An O atom (neighbours Ga at 1.82 Å (which has 4 O), Zn at 1.95 Å (4 O), In at 2.08 Å (5 O)) in amorphous InGaZnO4 of low density (4.75 g/cm³) (defect-free, quenched sample 4, 1 eV broadening, energy scale calibrated to ZnO's measured peak) was studied in r2SCAN with a full core hole (remark: not checked against measurements; a learned potential made the glass), where its O K-edge XAS peak cross-section (1st of 3 peaks) equals 1.04 Mb, its O K-edge XANES peak height (absolute cross section, 2nd of 3 peaks) equals 0.73 Mb and its O K-edge XANES intensity at the top of peak 3 of 3 (as a cross section) equals 0.55 Mb.